TaP₄ (space group P4/mmm), (101) facet, 10.8 Å thin film by MACE-MPA-0 (machine-learned potential) -> specific surface energy 0.9 J m-2
BaFe₂S₃ (space group Cmcm), (110) facet, 6.8 Å thin film by DFT (PBE) (remark: doubtful) -> specific surface energy 0.3 J m-2